Simulation summary

Ge(SH)₂S [#44] / r2SCAN+rVV10 shifted to the HSE06 gap / na(589 nm) 2.27 / real part of the refractive index for E ∥ b at 589 nm 2.16 / index of refraction along c at a wavelength of 589 nm 2.22
C₁₁H₁₇N₃O₄S [#2] / r2SCAN+rVV10 shifted to the HSE06 gap / principal refractive index at 589 nm (26° from a) 1.57 / refractive index for 589 nm light polarised at an angle of 42° to the b-axis 1.84 / refractive index for 589 nm light polarised at an angle of 49° to the b-axis 2.27
La₂CdO₄ [#12] / r2SCAN shifted to the HSE06 gap / principal refractive index at 589 nm (49° from a) 2.00 / real part of the refractive index for E ∥ b at 589 nm 2.01 / refractive index at 589 nm at 18° to the c axis 2.06
Al₃CrS₆ [#146] / r2SCAN shifted to the HSE06 gap / ordinary index no at 589 nm (E ⊥ c) 2.79 / index of refraction along c at a wavelength of 589 nm 2.69
AgBiMnCl6 [P-31c] / r2SCAN+U+rVV10 shifted to the HSE06 gap / ordinary index no at 589 nm (E ⊥ c) 2.11 / index of refraction along c at a wavelength of 589 nm 2.05
manganese dioxide [#186] / r2SCAN+U+rVV10 shifted to the HSE06 gap / ordinary index no at 589 nm (E ⊥ c) 2.82 / index of refraction along c at a wavelength of 589 nm 2.23; vs experiment: MnO2 (phase not stated): refractive index 2.4; MnO2 (pyrolusite, P42/mnm): refractive index 2.4 (at 589 nm)
LaAuO₃ [#11] / r2SCAN shifted to the HSE06 gap / principal refractive index at 589 nm (9° from a) 2.09 / n (λ = 589 nm, E nearly ⊥ ab) 2.31 / real part of the refractive index for E ∥ b at 589 nm 2.35
Ag3HfF7 [Cm] / r2SCAN shifted to the HSE06 gap / refractive index at 589 nm normal to the bc plane 1.67 / real part of the refractive index for E ∥ b at 589 nm 1.71 / index of refraction along c at a wavelength of 589 nm 1.73
C₅H₇N₅O₂S [#14] / r2SCAN+rVV10 shifted to the HSE06 gap / RI (λ = 589 nm, ⊥ ab plane) 1.61 / na(589 nm) 1.75 / real part of the refractive index for E ∥ b at 589 nm 1.83
VPO₄·H₂O [#15] / r2SCAN+U shifted to the HSE06 gap / refractive index at 589 nm at 52° to the c axis 1.66 / real part of the refractive index for E ∥ b at 589 nm 1.76 / principal refractive index at 589 nm (27° from a) 1.87
TlCu₂MnCl₈ [#2] / r2SCAN+U+rVV10 shifted to the HSE06 gap / principal refractive index at 589 nm (26° from a) 1.94 / refractive index for 589 nm light polarised at an angle of 28° to the b-axis 2.30 / refractive index at 589 nm at 58° to the c axis 2.49
K2RaIrO4 [I-4m2] / r2SCAN shifted to the HSE06 gap / ordinary index no at 589 nm (E ⊥ c) 2.23 / index of refraction along c at a wavelength of 589 nm 1.89
Bi₂GeO₅ [#8] / r2SCAN shifted to the HSE06 gap / refractive index at 589 nm at 54° to the c axis 2.06 / principal refractive index at 589 nm (12° from a) 2.22 / real part of the refractive index for E ∥ b at 589 nm 2.24
CrMoF₆ [#148] / r2SCAN+U shifted to the HSE06 gap / ordinary index no at 589 nm (E ⊥ c) 1.66 / index of refraction along c at a wavelength of 589 nm 1.68
Bi₃AsS₆ [#36] / r2SCAN shifted to the HSE06 gap + SOC / na(589 nm) 4.29 / real part of the refractive index for E ∥ b at 589 nm 4.21 / index of refraction along c at a wavelength of 589 nm 4.40
nickel phosphorus triselenide [#148] / r2SCAN+rVV10 shifted to the HSE06 gap / ordinary index no at 589 nm (E ⊥ c) 3.70 / index of refraction along c at a wavelength of 589 nm 2.73